DFT results

Within r²SCAN ΔSCF on r²SCAN+rVV10 geometries, a C atom (bonded to 3 H and B) of intact adsorbed BMe3 on bare RuAl(110) surface (1.00 nm⁻² coverage) (remark: its lab check passed, but had no case like this) is found to have a core-level C 1s binding energy (from the Fermi level, calibrated to one measured line) of 283.37 eV.
Within PBEsol ΔSCF on r²SCAN+rVV10 geometries, a C atom (bonded to H, N and C, and to Mo of the surface; one of 2 alike) of intact adsorbed imidazole on adsorbate-free Mo(110) (0.89 nm⁻² coverage) (remark: its lab check passed, but had no case like this) is found to have a core-level C 1s binding energy (from the Fermi level, calibrated to one measured line) of 284.81 eV.
A C atom (in a molecule with no bond to the surface; bonded to 2 H, N and C; one of 4 alike) of intact adsorbed Zr(NEtMe)4 on amorphous SiO2 surface with OH at an areal density of 4.1 nm⁻² (0.69 nm⁻² coverage) was studied in HSE06 ΔSCF on r²SCAN+rVV10 geometries (remark: its lab check passed, but had no case like this; one small patch, and a learned potential made the glass; the surface is metastable, as it has a lower form; at best metastable, as a reacted form is lower), where its core-level C 1s binding energy (from the vacuum level of the adsorbate-free surface, calibrated to one measured line) equals 290.96 eV.
Within RPBE ΔSCF on r²SCAN+rVV10 geometries, a C atom (in CH3; bonded to 3 H, and to 2 Rh of the surface) of reacted SiMe3Cl (split into C2H6Si (on Rh), CH3 (on Rh) and Cl (on Rh)) on adsorbate-free Rh(111) (1.01 nm⁻² coverage) (remark: its lab check passed, but had no case like this; other products may be lower) is found to have a core-level C 1s binding energy (from the Fermi level, calibrated to one measured line) of 283.91 eV.
A C atom (bonded to H and 2 C; one of 5 alike) of intact adsorbed benzene on pristine α-Al2O3(0001) (0.73 nm⁻² coverage) was studied in PBEsol ΔSCF on r²SCAN+rVV10 geometries, where its core-level C 1s binding energy (from the vacuum level of the adsorbate-free surface, calibrated to one measured line) equals 290.41 eV.
Within r²SCAN ΔSCF on r²SCAN+rVV10 geometries, a C atom (bonded to 3 H and Al; C-Al 1.96 Å) of intact adsorbed AlMe2Cl on amorphous HfO2 surface with OH at an areal density of 6.7 nm⁻² (0.84 nm⁻² coverage) (remark: its lab check passed, but had no case like this; one small patch, and a learned potential made the glass) is found to have a core-level C 1s binding energy (from the vacuum level of the adsorbate-free surface, calibrated to one measured line) of 287.54 eV.
A C atom (bonded to 2 H and 2 C) of intact adsorbed Si(nPr)(OMe)3 on bare Cu(111) (coverage 0.67 per nm²) was studied in PBEsol ΔSCF on r²SCAN+rVV10 geometries (remark: its lab check passed, but had no case like this), where its core-level C 1s binding energy (from the Fermi level, calibrated to one measured line) equals 284.88 eV.
A C atom (bonded to H and 2 C, and to N of the surface) of intact adsorbed pyridine on clean β-Si3N4(0001) surface (0.67 nm⁻² coverage) was studied in PBEsol ΔSCF on r²SCAN+rVV10 geometries (remark: its lab check passed, but had no case like this; the surface is metastable, as it has a lower form), where its core-level C 1s binding energy (from the vacuum level of the adsorbate-free surface, calibrated to one measured line) equals 291.64 eV.
A C atom (bonded to 2 H, O and C) of intact adsorbed EtOH on bare GaAs(110) surface (0.74 nm⁻² coverage) was studied in PBEsol ΔSCF on r²SCAN+rVV10 geometries (remark: its lab check passed, but had no case like this; less sure, as electrons probably drifted into a level that the hole pulls down), where its core-level C 1s binding energy (from the vacuum level of the adsorbate-free surface, calibrated to one measured line) equals 291.85 eV.
Within r²SCAN ΔSCF on r²SCAN+rVV10 geometries, a C atom (in C3H5O; bonded to O and C, and to O of the surface) of reacted EtCOOH (split into C3H5O (on Ir and O) and OH (on Ir)) on Ir(111) with one fcc-bound O atom per four top-layer Ir atoms (2×2 periodicity) (0.98 nm⁻² coverage) (remark: its lab check passed, but had no case like this; other products may be lower) is found to have a core-level C 1s binding energy (from the Fermi level, calibrated to one measured line) of 286.95 eV.
A C atom (bonded to H and 2 C) of intact adsorbed benzene on bare NiSi(010), in the setting Pnma, whose b is the shortest axis (coverage 0.89 per nm²) was studied in PBEsol ΔSCF on r²SCAN+rVV10 geometries (remark: its lab check passed, but had no case like this; the thin slab distorts; the surface is metastable, as it has a lower form), where its core-level C 1s binding energy (from the Fermi level, calibrated to one measured line) equals 284.16 eV.
A C atom (in C5CrO5; bonded to O and Cr; one of 3 alike) of reacted Cr(CO)6 (split into C5CrO5 (on Ru) and CO (on Ru)) on Ru(0001) surface with a 1/4 ML p(2×2) oxygen adlayer in hcp hollow sites (0.99 nm⁻² coverage) was studied in PBEsol ΔSCF on r²SCAN+rVV10 geometries (remark: its lab check passed, but had no case like this; other products may be lower), where its core-level C 1s binding energy (from the Fermi level, calibrated to one measured line) equals 285.84 eV.